Computed values

Within r²SCAN, Sn2HfBa3O9 (P-3m1, No. 164) is found to have a bulk modulus of 163 GPa.
Within GW (G0W0 from r2SCAN), rock-salt ZnO (Fm-3m) is found to have a calculated lowest direct bandgap of 4.24 eV, a quasiparticle weight at the valence band maximum of 0.78, a quasi-particle pole strength at the conduction band bottom of 0.83 and a calculated direct gap E_g,dir with spin-orbit coupling included of 4.22 eV. Measurements on ZnO (P63mc) find a band gap of 3.2 eV (bulk).